DFT results

## tetragonal MgSe (P4_2/mnm), at 3 GPa
r2SCAN results
wavenumber of the lowest-lying optical phonon at the Brillouin zone centre (negative if imaginary): 21.39 cm-1